DFT results

PdSSe in Pca21, biaxially strained by +1.6% in the (001) plane, cell otherwise fixed / r2SCAN+rVV10 / calculated E_g: 0.00 eV [experiment: unstrained PdSSe (PdS2 type): band gap 0.65 eV]
LiCuS in F-43m, at 4 GPa / HSE06 / calculated E_g: 2.57 eV [experiment: LiCuS (phase not stated): optical gap 2.0 eV (indirect transition assumed, sputtered film, optical transmission and reflection)]